Computed values

Q: What does r2SCAN give for CaTa<sub>2</sub>O<sub>6</sub> (calcium tantalum oxide) (Pmc2<sub>1</sub>) (gap: HSE06, wavelength: 589, thickness: 500)?
A: The calculated Kane energy of the transition across the least direct gap is 0.00 eV.

Q: What does r2SCAN give for vacancy-ordered double perovskite Rb<sub>2</sub>SnCl<sub>6</sub> (gap: HSE06, wavelength: 589, thickness: 500)?
A: The calculated Kane energy of the transition across the least direct gap is 0.00 eV.

Task: estimate the r2SCAN+D4 result for (P4S4)(NH3)2 (P1) (gap: HSE06, wavelength: 589, thickness: 500).
Answer: calculated Kane energy of the transition across the least direct gap 0.01 eV

Q: What does r2SCAN give for Lu2SbSe3I3 (Cm) (gap: HSE06, wavelength: 589, thickness: 500)?
A: The calculated Kane energy of the transition across the least direct gap is 0.72 eV.

Q: What does r2SCAN+rVV10 give for Cs<sub>2</sub>Se<sub>2</sub> (cesium selenide) (Pbam) (gap: HSE06, wavelength: 480, thickness: 500)?
A: The calculated Kane energy of the transition across the least direct gap is 0.00 eV.

Q: What does r2SCAN give for NaZnP (sodium zinc phosphide) (P4/nmm) (gap: HSE06, wavelength: 589, thickness: 500)?
A: The calculated Kane energy of the transition across the least direct gap is 0.00 eV.

Q: What does r2SCAN+rVV10 give for RbTl<sub>3</sub>Br<sub>2</sub>Cl<sub>2</sub> (R-3m) (gap: HSE06, wavelength: 589, thickness: 500)?
A: The calculated Kane energy of the transition across the least direct gap is 2.45 eV.

Q: What does r2SCAN+rVV10 give for Rb2Sn2O3 (I213) (gap: G0W0, wavelength: 450, thickness: 500)?
A: The calculated Kane energy of the transition across the least direct gap is 3.63 eV.

Q: What does r2SCAN give for α-BaAlF<sub>5</sub> (gap: HSE06, wavelength: 589, thickness: 500)?
A: The calculated Kane energy of the transition across the least direct gap is 0.00 eV.

Task: estimate the r2SCAN result for BaHg(CO<sub>3</sub>)<sub>2</sub> (P2<sub>1</sub>/c) (gap: HSE06, wavelength: 589, thickness: 500).
Answer: calculated Kane energy of the transition across the least direct gap 0.01 eV

Q: What does r2SCAN give for Cs<sub>2</sub>P<sub>3</sub> (cesium phosphide) (Fmmm) (gap: HSE06, wavelength: 589, thickness: 500)?
A: The calculated Kane energy of the transition across the least direct gap is 0.02 eV.

Task: estimate the r2SCAN result for BPO<sub>4</sub> (P-43n) (gap: G0W0, wavelength: 157, thickness: 500).
Answer: calculated Kane energy of the transition across the least direct gap 0.00 eV

Q: What does r2SCAN+rVV10 give for Rb<sub>2</sub>O<sub>2</sub> (rubidium oxide) (Immm) (gap: G0W0, wavelength: 589, thickness: 500)?
A: The calculated Kane energy of the transition across the least direct gap is 0.07 eV.

Q: What does r2SCAN+U give for Pb<sub>2</sub>ZrVO<sub>6</sub> (lead zirconium vanadium oxide) (I4mm) (gap: HSE06, wavelength: 589, thickness: 500)?
A: The calculated Kane energy of the transition across the least direct gap is 0.00 eV.

Task: estimate the r2SCAN+D4 result for Zn2GaSbN4 (Pmn21) (gap: HSE06, wavelength: 589, thickness: 500).
Answer: calculated Kane energy of the transition across the least direct gap 2.20 eV

Q: What does r2SCAN+rVV10 give for Ag<sub>3</sub>NbSe<sub>4</sub> (silver niobium selenide) (P-43m) (gap: HSE06, wavelength: 589, thickness: 500)?
A: The calculated Kane energy of the transition across the least direct gap is 0.00 eV.

Task: estimate the r2SCAN+rVV10 result for Ba<sub>2</sub>ThSe<sub>6</sub> (barium thorium selenide) (I4<sub>1</sub>/amd) (gap: HSE06, wavelength: 589, thickness: 500).
Answer: calculated Kane energy of the transition across the least direct gap 0.00 eV

Task: estimate the r2SCAN result for LiCaP (lithium calcium phosphide) (Pnma) (gap: HSE06, wavelength: 589, thickness: 500).
Answer: calculated Kane energy of the transition across the least direct gap 0.00 eV

Q: What does r2SCAN give for HgO (P42/ncm) (gap: HSE06, wavelength: 589, thickness: 500)?
A: The calculated Kane energy of the transition across the least direct gap is 0.00 eV.

Q: What does r2SCAN+D4 give for Ac<sub>2</sub>SeS<sub>2</sub> (Pnma) (gap: HSE06, wavelength: 589, thickness: 500)?
A: The calculated Kane energy of the transition across the least direct gap is 0.00 eV.

Q: What does r2SCAN give for Ba2CdO2S (R3m) (gap: HSE06, wavelength: 589, thickness: 500)?
A: The calculated Kane energy of the transition across the least direct gap is 1.82 eV.

Task: estimate the r2SCAN+D4 result for GaRhI<sub>6</sub> (gallium rhodium iodide) (F222) (gap: HSE06, wavelength: 589, thickness: 500).
Answer: calculated Kane energy of the transition across the least direct gap 0.04 eV

Q: What does r2SCAN+U give for MgMn2O4 (I41/amd) (gap: HSE06, wavelength: 589, thickness: 500)?
A: The calculated Kane energy of the transition across the least direct gap is 0.14 eV.

Task: estimate the r2SCAN result for NaAg(NO<sub>2</sub>)<sub>2</sub> (Cm) (gap: HSE06, wavelength: 589, thickness: 500).
Answer: calculated Kane energy of the transition across the least direct gap 0.06 eV

Task: estimate the r2SCAN result for Mg<sub>2</sub>ZnP<sub>2</sub> (magnesium zinc phosphide) (P-3m1) (gap: HSE06, wavelength: 589, thickness: 500).
Answer: calculated Kane energy of the transition across the least direct gap 0.00 eV

Q: What does r2SCAN give for CsMgIrF<sub>6</sub> (cesium magnesium iridium fluoride) (Imma) (gap: HSE06, wavelength: 589, thickness: 500)?
A: The calculated Kane energy of the transition across the least direct gap is 0.00 eV.

Task: estimate the r2SCAN+rVV10 result for spinel MgIn<sub>2</sub>Se<sub>4</sub> (gap: G0W0, wavelength: 589, thickness: 500).
Answer: calculated Kane energy of the transition across the least direct gap 0.00 eV

Task: estimate the r2SCAN+rVV10 result for BaAl<sub>2</sub>Se<sub>4</sub> (barium aluminum selenide) (I422) (gap: HSE06, wavelength: 589, thickness: 500).
Answer: calculated Kane energy of the transition across the least direct gap 0.00 eV

Q: What does r2SCAN+rVV10 give for MgIn<sub>2</sub>Te<sub>4</sub> (magnesium indium telluride) (I-4) (gap: HSE06, wavelength: 589, thickness: 500)?
A: The calculated Kane energy of the transition across the least direct gap is 6.98 eV.

Q: What does r2SCAN+rVV10 give for spinel Y<sub>2</sub>CdSe<sub>4</sub> (Fd-3m) (gap: G0W0, wavelength: 589, thickness: 500)?
A: The calculated Kane energy of the transition across the least direct gap is 1.48 eV.

Q: What does r2SCAN give for LiLaB<sub>2</sub>O<sub>5</sub> (C222<sub>1</sub>) (gap: HSE06, wavelength: 589, thickness: 500)?
A: The calculated Kane energy of the transition across the least direct gap is 0.03 eV.

Q: What does r2SCAN+rVV10 give for Ca<sub>5</sub>SnBr<sub>6</sub> (calcium tin bromide) (C2/m) (gap: HSE06, wavelength: 589, thickness: 500)?
A: The calculated Kane energy of the transition across the least direct gap is 0.47 eV.